Simulation summary

crystal  system  theory  remark  result
one Y atom on free-standing monolayer h-BN with a four-atom hole (one N and its three neighbours)  at the transition state for passing through  r²SCAN+rVV10  -  ΔE_def(sheet) 1.00 eV
single Mn atom on free-standing ML 1T-ZrS2 with a top-bottom S vacancy pair at the shortest possible separation  at the transition state for passing through  r²SCAN+rVV10  -  ΔE_def(sheet) 1.12 eV
one Xe atom on free-standing graphene with a six-atom hole (one ring) whose 6 rim atoms each carry one H  at the transition state for passing through  r²SCAN+rVV10  -  energy cost of deforming the sheet 2.03 eV; net spin magnetic moment μs 0.00 μ_B
lone tin atom on a free-standing one-layer 1H-WS2 membrane with a top-side S vacancy dimer  at the transition state for passing through  r²SCAN+rVV10  -  ΔE_def(sheet) 6.58 eV
Pd single atom on pristine 1H-phase WSe2 monolayer, free-standing  at the transition state for passing through  r²SCAN+rVV10  -  ΔE_def(sheet) 6.20 eV
single Ni adatom on free-standing monolayer h-BN with an H-terminated six-atom ring vacancy (6 rim atoms, one H each)  at the transition state for passing through  r²SCAN+rVV10  -  ΔE_def(sheet) 1.55 eV
single Pb atom on freestanding pristine hexagonal bilayer SiO2  at the transition state for passing through  r²SCAN+rVV10  -  ΔE_def(sheet) 0.79 eV
lone rhodium atom on a free-standing one-layer InSe membrane with one missing Se atom in the top face  at the transition state for passing through  r²SCAN+rVV10  -  ΔE_def(sheet) 1.77 eV
isolated Y atom on defective free-standing ML 1H-TaS2 (one V_S, upper S sublayer)  at the transition state for passing through  rev-vdW-DF2  -  ΔE_def(sheet) 5.11 eV
one Au atom on free-standing pristine monolayer 1H-WSe2, at 4% biaxial tension  at the transition state for passing through  r²SCAN+rVV10  -  ΔE_def(sheet) 4.50 eV
single Sc adatom on free-standing monolayer h-BN containing a B monovacancy with its 3 edge atoms substituted by O  at the transition state for passing through  r²SCAN+rVV10  -  ΔE_def(sheet) 3.82 eV
one V atom on free-standing pristine monolayer 1H-MoTe2  at the transition state for passing through  r²SCAN+rVV10  -  ΔE_def(sheet) 2.62 eV
lone sodium atom on a free-standing one-layer 1H-MoS2 membrane with a top-side S vacancy dimer  at the transition state for passing through  r²SCAN+rVV10  -  ΔE_def(sheet) 5.61 eV
one Re atom on freestanding single-layer h-BN with an isolated N monovacancy  at the transition state for passing through  r²SCAN+rVV10  -  ΔE_def(sheet) 5.67 eV
V single atom on divacancy-defective freestanding h-BN monolayer  at the transition state for passing through  r²SCAN+rVV10  -  ΔE_def(sheet) 1.04 eV
one Hf atom on free-standing monolayer h-BN with a divacancy  at the transition state for passing through  r²SCAN+rVV10  -  ΔE_def(sheet) 1.60 eV
isolated Li atom on defective free-standing ML 1H-TaS2 (one V_S, upper S sublayer)  at the transition state for passing through  rev-vdW-DF2  -  ΔE_def(sheet) 1.56 eV
one K atom on free-standing graphene with a four-atom hole (one C and its three neighbours) whose 6 rim atoms each carry one H  at the transition state for passing through  r²SCAN+rVV10  -  ΔE_def(sheet) 1.01 eV
Cs single atom on pristine 1H-phase NbS2 monolayer, free-standing  at the transition state for passing through  rev-vdW-DF2  -  ΔE_def(sheet) 6.58 eV
one Bi atom on free-standing monolayer h-BN with a Stone-Wales defect  at the transition state for passing through  r²SCAN+rVV10  the atom heals the defect  ΔE_def(sheet) 6.06 eV
one Ta atom on free-standing monolayer 1H-WS2 with one S vacancy in the upper face  at the transition state for passing through  r²SCAN+rVV10  -  ΔE_def(sheet) 8.25 eV
one Mn atom on freestanding single-layer h-BN with an isolated N monovacancy  at the transition state for passing through  r²SCAN+rVV10  the top is a crossing of two electronic states  ΔE_def(sheet) 5.00 eV
single Au atom on free-standing monolayer 1H-MoS2 with a single Mo vacancy  at the transition state for passing through  r²SCAN+rVV10  -  ΔE_def(sheet) 0.45 eV
one Rh atom on free-standing single-layer h-BN with a tetravacancy (one N and its three neighbours) having 6 H-terminated rim atoms, one H each  at the transition state for passing through  r²SCAN+rVV10  -  ΔE_def(sheet) 0.48 eV
isolated Nb atom on defective free-standing ML 1H-WS2 (one V_S, upper S sublayer)  at the transition state for passing through  r²SCAN+rVV10  -  ΔE_def(sheet) 8.12 eV
lone yttrium atom on a free-standing one-layer 1T-SnS2 membrane with one missing S atom in the top face  at the transition state for passing through  r²SCAN+rVV10  -  ΔE_def(sheet) 5.08 eV
single Pt atom on freestanding h-BN monolayer with a 21.8° tilt grain boundary of pentagon-heptagon (5-7) pairs containing B-B bonds  at the transition state for passing through  r²SCAN+rVV10  -  ΔE_def(sheet) 8.62 eV
one Pb atom on free-standing monolayer 1H-MoS2 with a vacancy of one Mo and three of its S neighbours (cut from the upper face)  at the transition state for passing through  r²SCAN+rVV10  -  ΔE_def(sheet) 2.67 eV
Ga single atom on pristine 1H-phase NbS2 monolayer, free-standing  at the transition state for passing through  rev-vdW-DF2  -  ΔE_def(sheet) 4.86 eV
one Hf adatom on free-standing monolayer 1H-MoS2 with a 21.8° pentagon-heptagon tilt boundary containing Mo-Mo bonds  at the transition state for passing through  r²SCAN+rVV10  -  ΔE_def(sheet) 4.19 eV
single Ni atom on freestanding monolayer 1H-MoS2 with an O_S substitutional defect in the upper face  at the transition state for passing through  r²SCAN+rVV10  -  ΔE_def(sheet) 3.55 eV
lone Mn atom on a substrate-free pristine GaS single layer  at the transition state for passing through  r²SCAN+rVV10  -  ΔE_def(sheet) 1.76 eV